compound, symmetry, system, method, remark, result
gaseous ZnMe(NSi2H6), -, name: (disilylamido)(methyl)zinc, G0W0@ωB97X-D3(BJ)//ωB97X-D3(BJ), -, "binding energy of occupied level 1 counted down from the HOMO, degenerate levels counted once 9.6 eV"
hydroxylated h-La2O3(0001) with 10.0 OH nm⁻², -, "surface O atom (bonded to 2 La, and to Ta of the adsorbate; level with the adsorbate-free surface's top heavy atom) beside the adsorbed product of the step O-H* + O-Ta(NMe2)4* → (O)2Ta(NMe2)3* + HNMe2 (earlier: Ta(NMe2)5 binds at O-H and loses NMe2 as HNMe2), 0.83 nm⁻² coverage", HSE06 ΔSCF on r2SCAN+rVV10 geometries, "its lab check passed, but had no case like this; one of several forms of this termination; the surface is metastable, as it has a lower form; the substrate's O line converged slowly; the product may have lower forms; a little less sure, as it converged slowly", O 1s binding energy shift relative to the substrate peak 0.66 eV
amorphous phase of In-Ga-Zn-O with 1:2:1 cation stoichiometry, -, "O atom (of a hydroxyl; neighbours Ga at 1.96 Å (which has 5 O), Zn at 2.06 Å (3 O); H at 0.969 Å; 0.97 Å from the defect) at interstitial H (charge -1; as a hydroxyl; nearest metals Zn at 2.5 Å, Ga at 2.5 Å, Ga at 2.6 Å, Zn at 2.9 Å and Ga at 3.1 Å)", LAK on r2SCAN geometries, "such values missed their lab check; a learned potential made the glass; it may ionize in a larger cell; metals trap two of the electrons, and in HSE06 such forms are almost never as stable as charge +1; includes a lasting rearrangement of the glass; the sign means little, as η is near 1", ¹⁷O C_Q -6.35 MHz; quadrupolar asymmetry parameter ηQ 0.86
"hydroxylated monoclinic HfO2(-111), with 2.3 terminal OH, 2.3 bridging OH and 2.3 H2O per nm²", -, "reaction O-H* + Hf(NEtMe)4 → O-Hf(NEtMe)3* + HNEtMe (first ligand exchange), 1.31 nm² cell", r2SCAN+rVV10, -, TS bond length of the new H-N bond 1.43 Å; TS bond length of the new Hf-O bond 2.22 Å; TS bond length of the scissile O-H bond 1.11 Å; TS bond length of the scissile Hf-N bond 2.15 Å
HfB2, P6/mmm, "Cr diffusing by the vacancy mechanism, on the Hf sublattice, in a pair with one Hf vacancy", PBEsol on r2SCAN geometries, the same calculation in r2SCAN missed its lab check; may not be converged with the cell's size, activation energy of diffusion at a fixed vacancy concentration 5.43 eV
wurtzite AlN, -, "defect pair of Be incorporated on the Al sublattice and an interstitial H atom (Be_{Al}–H_{i}), net magnetization 1 μB (q = -1), 0 μB (q = -2)", r2SCAN + one-dimensional multiphonon theory with HSE06 coupling, "one charge is never the lowest (negative U); the pair isn't bound at some charges; from an extrapolated curve; other routes probably dominate; depends on where the coupling is taken; such values missed their lab check badly, and real capture can be far faster", "hole-capture cross section of the -2 charge state at room temperature, direct multiphonon process 4e-17 cm²"
atomic I adsorbed on Si-terminated NiSi2(111) precovered with 8.7 Cl per nm², -, 1.15 nm² cell, rev-vdW-DF2, "the surface itself rearranges; the layer rearranges into a higher form than its reference, and a lower one may exist", minimum bond length from adsorbed-species iodine to surface silicon 2.47 Å
H interstitial near the amorphous Al2O3/monolayer MoS2 interface, -, "0.4 Å into the monolayer MoS2 from interface 2, bonded to 1 S at charge +1, bonded to 1 S at charge -1", r2SCAN+rVV10, one site in one model; the same calculation in HSE06 missed its lab check, ε(+1/0) − E_VBM (monolayer MoS2) 1.34 eV; ε(0/-1) − E_VBM (monolayer MoS2) 1.53 eV
amorphous phase of In-Ga-Zn-O with 3:1:2 cation stoichiometry, -, "O atom (bonded to 2 In and 2 Zn; 2.87 Å from the defect) at an O vacancy holding one H (charge -1; as H on metal; the missing O was bonded to 3 In; nearest metals In at 1.9 Å, In at 2.2 Å, In at 2.2 Å, Zn at 3.5 Å and Zn at 3.5 Å)", DFT (r2SCAN), "such values missed their lab check; a learned potential made the glass; it may ionize in a larger cell; metals trap two of the electrons, and in HSE06 such forms are almost never as stable as charge +1; includes a lasting rearrangement of the glass", ¹⁷O C_Q 1.63 MHz; quadrupolar asymmetry parameter ηQ 0.54
HF2⁻-induced splitting of the Si–N bond of the water-solvated silicon nitride cluster Si(OH)3-NH2, -, "extra explicit waters: 2, etchant: 1 M, mechanism: associative", r2SCAN-D4/SMD//B3LYP-D4, this method missed its lab check; the change with temperature is unreliable; ωB97M-V's Si-N barriers are far below those from measured etch rates, base-10 logarithm of the per-bond Eyring rate in s⁻¹ at 80 °C and an etchant concentration of 1 mol L⁻¹ 7.1
amorphous phase of In-Ga-Zn-O with 3:2:1 cation stoichiometry, -, "O atom (neighbours Ga at 1.90 Å (which has 4 O), Ga at 1.95 Å (5 O), In at 2.07 Å (6 O)), pristine structure from quench run 3", LAK ΔSCF on r2SCAN geometries, not checked against measurements; a learned potential made the glass, O 1s core-level shift (CLS) from the mean O binding energy in the pristine film -0.43 eV
a-ZrSiO4, -, "one N2 molecule, at one cell's bottleneck, in a ring of 1 Zr, 6 Si and 7 O atoms, centred 1.69 Å from the nearest atom of the undisturbed glass, closest contact N to O 2.46 Å, at the transition state", r2SCAN+rVV10, a learned potential made the glass, "highest harmonic vibrational wavenumber of the guest in the rigid glass 2450 1/cm; 2nd highest harmonic frequency from the guest-only partial Hessian 360 1/cm; 3rd highest guest harmonic frequency in the frozen-host approximation 340 1/cm; guest harm. vib. freq. (4th highest, glass fixed) 240 1/cm; guest harm. vib. freq. (5th highest, glass fixed) 230 1/cm"
amorphous In-Ga-Zn oxide (In:Ga:Zn = 2:1:3), -, "O atom (bonded to 2 In and 1 Ga; 2.73 Å from the defect) at an O vacancy (charge +2; the missing O was bonded to 3 In and 1 Ga; nearest metals In at 2.2 Å, In at 2.3 Å, In at 2.5 Å, Ga at 2.6 Å and Ga at 3.1 Å)", DFT (r2SCAN), "not checked against measurements; a learned potential made the glass; without the cell's charged background, about 0.2 eV higher per unit of positive charge; with the core hole its sign may differ", "initial-state O 1s core-level binding energy shift relative to the O average in the defect-free film -0.16 eV; O 1s binding energy shift in the initial-state approximation, relative to the same atom without the defect 0.06 eV"
a bilayer of MoSSe (Se-Mo-S from the bottom) on MoSSe (S-Mo-Se from the bottom) in AbA BcB stacking, -, "under a vertical pressure of 8 GPa, sites lettered from the bottom, anions in capitals", r2SCAN+rVV10, not checked against measurements, areal density of electrons transferred from the bottom to the top layer 3.91 ×10¹² cm⁻²
the reaction NH3* → NH2* + H* on Ru(0001) precovered with 1.9 Me-amd per nm², -, "1.59 nm² cell, Me-amd: N,N'-dimethylacetamidinate", harmonic transition-state theory on RPBE//rev-vdW-DF2, -, "log10(k1/s⁻¹), forward step, T = 200 °C 1.0; log10(k1/s⁻¹), forward step, T = 300 °C 2.9; log10(k1/s⁻¹), forward step, T = 400 °C 4.3; lg(k_rev/s⁻¹) at 300 °C, site-normalised, unit coverages -0.9"
amorphous GaF3, -, "reaction Ga(C2H5)* + F* + Zn(C2H5)2(g) → Ga(C2H5)2* + ZnF(C2H5)(g) at a top Ga atom (originally bonded to 5 F), simulation cell with a 1.39 nm² cross-section parallel to the surface", rev-vdW-DF2//r2SCAN+rVV10, not checked against measurements; a state may be metastable; one site of one small amorphous model, ligand-uptake reaction energy 0.40 eV